Within HSE06 on r2SCAN+rVV10 geometries, layered hexagonal phase of AlN with a scandium cation fraction of 25%, constrained to stay flat (epitaxial constraint: wurtzite-phase (0001), biaxial strain -1%, single quasirandom configuration, Al36Sc12N48) (remark: not checked against measurements) is found to have an energy relative to the wurtzite film of 353.1 meV per formula unit.
layered hexagonal phase of Al0.67Sc0.33N with a boron cation fraction of 8.33%, constrained to stay flat (epitaxial constraint: wurtzite-phase (0001), biaxial strain +1%, single quasirandom configuration, Al28Sc16B4N48) was studied in r2SCAN+rVV10 (remark: not checked against measurements), where its energy relative to the wurtzite film equals 162.6 meV per formula unit.
layered hexagonal phase of GaN with a scandium cation fraction of 25%, constrained to stay flat (epitaxial constraint: wurtzite-phase (0001), biaxial strain 0%, single quasirandom configuration, Ga36Sc12N48) was studied in r2SCAN+rVV10 (remark: not checked against measurements), where its energy relative to the wurtzite film equals 385.1 meV per formula unit.
layered hexagonal phase of AlN with a scandium cation fraction of 16.7%, constrained to stay flat (epitaxial constraint: wurtzite-phase (0001), biaxial strain -1%, single quasirandom configuration, Al40Sc8N48) was studied in DFT-r2SCAN (remark: not checked against measurements), where its energy relative to the wurtzite film equals 413.8 meV per formula unit.
layered hexagonal phase of GaN with an yttrium cation fraction of 33.3%, constrained to stay flat (epitaxial constraint: wurtzite-phase (0001), biaxial strain -1%, single quasirandom configuration, Ga32Y16N48) was studied in DFT-PBEsol (remark: not checked against measurements), where its energy relative to the wurtzite film equals 346.7 meV per formula unit.
Within DFT (LDA), layered hexagonal (held flat) Al0.75Sc0.25N with La on 8.33% of the cation sites (clamped to the wurtzite phase's (0001) plane at +3% biaxial strain, one quasi-random Al32Sc12La4N48 cell) (remark: not checked against measurements) is found to have an energy relative to the wurtzite film of 135.4 meV per formula unit.
Within r2SCAN+rVV10, layered hexagonal (held flat) AlN with Sc on 33.3% of the cation sites (clamped to the wurtzite phase's (0001) plane at -2% biaxial strain, one quasi-random Al32Sc16N48 cell) (remark: not checked against measurements) is found to have an energy relative to the wurtzite film of 378.6 meV per formula unit.
Within DFT-r2SCAN, layered hexagonal (held flat) AlN with B on 16.7% of the cation sites (clamped to the wurtzite phase's (0001) plane at -2% biaxial strain, one quasi-random Al40B8N48 cell) (remark: not checked against measurements) is found to have an energy relative to the wurtzite film of 427.6 meV per formula unit.
Within HSE06 on r2SCAN+rVV10 geometries, layered hexagonal phase of GaN with a scandium cation fraction of 16.7%, constrained to stay flat (epitaxial constraint: wurtzite-phase (0001), biaxial strain -1%, single quasirandom configuration, Ga40Sc8N48) (remark: not checked against measurements) is found to have an energy relative to the wurtzite film of 507.4 meV per formula unit.
Within r2SCAN+rVV10, layered hexagonal phase of GaN with an yttrium cation fraction of 16.7%, constrained to stay flat (epitaxial constraint: wurtzite-phase (0001), biaxial strain +1%, single quasirandom configuration, Ga40Y8N48) (remark: not checked against measurements) is found to have an energy relative to the wurtzite film of 402.8 meV per formula unit.
layered hexagonal (held flat) GaN with Y on 8.33% of the cation sites (clamped to the wurtzite phase's (0001) plane at +2% biaxial strain, one quasi-random Ga44Y4N48 cell) was studied in DFT-r2SCAN (remark: not checked against measurements), where its energy relative to the wurtzite film equals 416.7 meV per formula unit.
Within HSE06 on r2SCAN+rVV10 geometries, layered hexagonal phase of Al0.75Sc0.25N with an yttrium cation fraction of 16.7%, constrained to stay flat (epitaxial constraint: wurtzite-phase (0001), biaxial strain +2%, single quasirandom configuration, Al28Sc12Y8N48) (remark: not checked against measurements) is found to have an energy relative to the wurtzite film of 136.7 meV per formula unit.
layered hexagonal phase of ZnO with a magnesium cation fraction of 50%, constrained to stay flat (epitaxial constraint: wurtzite-phase (0001), biaxial strain +3%, single quasirandom configuration, Zn24Mg24O48) was studied in DFT (LDA) (remark: not checked against measurements), where its energy relative to the wurtzite film equals 28.6 meV per formula unit.
Within r2SCAN+rVV10, layered hexagonal phase of AlN with a lutetium cation fraction of 33.3%, constrained to stay flat (epitaxial constraint: wurtzite-phase (0001), biaxial strain -3%, single quasirandom configuration, Al32Lu16N48) (remark: not checked against measurements) is found to have an energy relative to the wurtzite film of 531.3 meV per formula unit.
Within HSE06 on r2SCAN+rVV10 geometries, layered hexagonal (held flat) AlN with Y on 16.7% of the cation sites (clamped to the wurtzite phase's (0001) plane at 0% biaxial strain, one quasi-random Al40Y8N48 cell) (remark: not checked against measurements) is found to have an energy relative to the wurtzite film of 390.8 meV per formula unit.
layered hexagonal phase of AlN with a gadolinium cation fraction of 33.3%, constrained to stay flat (epitaxial constraint: wurtzite-phase (0001), biaxial strain -1%, single quasirandom configuration, Al32Gd16N48) was studied in HSE06 on r2SCAN+rVV10 geometries (remark: not checked against measurements), where its energy relative to the wurtzite film equals 416.3 meV per formula unit.
layered hexagonal phase of Al0.75Sc0.25N with an yttrium cation fraction of 8.33%, constrained to stay flat (epitaxial constraint: wurtzite-phase (0001), biaxial strain 0%, single quasirandom configuration, Al32Sc12Y4N48) was studied in HSE06 on r2SCAN+rVV10 geometries (remark: not checked against measurements), where its energy relative to the wurtzite film equals 270.5 meV per formula unit.
Within DFT-PBEsol, layered hexagonal (held flat) AlN with Sc on 41.7% of the cation sites (clamped to the wurtzite phase's (0001) plane at +3% biaxial strain, one quasi-random Al28Sc20N48 cell) (remark: not checked against measurements) is found to have an energy relative to the wurtzite film of 3.7 meV per formula unit.
layered hexagonal phase of AlN with a scandium cation fraction of 8.33%, constrained to stay flat (epitaxial constraint: wurtzite-phase (0001), biaxial strain +2%, single quasirandom configuration, Al44Sc4N48) was studied in DFT-r2SCAN (remark: not checked against measurements), where its energy relative to the wurtzite film equals 242.5 meV per formula unit.
Within DFT-PBEsol, layered hexagonal phase of AlN with a boron cation fraction of 8.33%, constrained to stay flat (epitaxial constraint: wurtzite-phase (0001), biaxial strain +3%, single quasirandom configuration, Al44B4N48) (remark: not checked against measurements) is found to have an energy relative to the wurtzite film of 210.8 meV per formula unit.
Within HSE06 on r2SCAN+rVV10 geometries, layered hexagonal (held flat) AlN with Gd on 8.33% of the cation sites (clamped to the wurtzite phase's (0001) plane at +3% biaxial strain, one quasi-random Al44Gd4N48 cell) (remark: not checked against measurements) is found to have an energy relative to the wurtzite film of 225.2 meV per formula unit.
Within DFT-PBEsol, layered hexagonal phase of Al0.67Sc0.33N with a gallium cation fraction of 16.7%, constrained to stay flat (epitaxial constraint: wurtzite-phase (0001), biaxial strain +1%, single quasirandom configuration, Al24Sc16Ga8N48) (remark: not checked against measurements) is found to have an energy relative to the wurtzite film of 172.3 meV per formula unit.
layered hexagonal phase of AlN with a lanthanum cation fraction of 16.7%, constrained to stay flat (epitaxial constraint: wurtzite-phase (0001), biaxial strain -2%, single quasirandom configuration, Al40La8N48) was studied in DFT (LDA) (remark: not checked against measurements), where its energy relative to the wurtzite film equals 476.2 meV per formula unit.
layered hexagonal phase of GaN with a scandium cation fraction of 50%, constrained to stay flat (epitaxial constraint: wurtzite-phase (0001), biaxial strain 0%, single quasirandom configuration, Ga24Sc24N48) was studied in DFT-PBEsol (remark: not checked against measurements), where its energy relative to the wurtzite film equals 157.8 meV per formula unit.